Computed values

Q: What does r2SCAN meta-GGA give for NbAl<sub>4</sub> [R-3m, rhombohedral]?
A: The room-temperature resistivity is 14.5 μΩ-cm.